Simulation summary

Pb2GeSiO8 (C2/m) | mBJ | mean electron effective mass: 0.20 electron masses